DFT (PBEsol) predicts that Tl2SnHg2Te4 in C2/m has a cell volume per atom of 31.5 A^3/atom. DFT (PBEsol) gives OsGaCl6 in R-3m (remark: not the ground state) a maximum phonon frequency at Γ (simulation cell) of 341.9 cm⁻¹ and a largest single-site spin moment (m_max) of 0.623 μ_B. PET-OMat-S (machine-learned potential) predicts that cubic Cu3PO4 in P-43m has a cell volume per atom of 11.6 A^3/atom. r2SCAN+D3(BJ) gives NSe2O in P-1 (at 1 GPa) a theoretical direct band gap of 1.352 eV. HSE06 hybrid DFT gives ZnSiO3 ilmenite a theoretical direct band gap of 6.186 eV. DFT (PBEsol) predicts that Ga4NP2Bi in Pmm2 has a density of states within about 0.2 eV of the Fermi energy of 0.238 states/eV per atom. optPBE-vdW predicts that tetragonal SnRuSc2 in P4/mmm has a cell volume per atom of 20.2 A^3/atom. MACE-MPA-0 (machine-learned potential) predicts that triclinic ZnCdSi2SbP3 in P1 (at 6 GPa) has a cell volume per atom of 21.1 A^3/atom. HSE06 hybrid DFT predicts that tetragonal CdPb6Se7 in I4/mmm (+0.5% biaxial strain in the (110) plane) has a theoretical VBM–CBM gap of 0.98 eV. HSE06 hybrid DFT predicts that tetragonal Pt4MoW in P4/mmm has a lowest zone-centre optic mode frequency (negative when imaginary) of 48.08 cm⁻¹. HSE06 hybrid DFT gives tetragonal BiLaO2Cl2 in P4mm a theoretical VBM–CBM gap of 3.56 eV. HSE06 hybrid DFT predicts that monoclinic NiCuO2 in C2/m (+1% biaxial strain in the (001) plane) (remark: doubtful) has a magnetic moment of 0.25 μ_B/atom.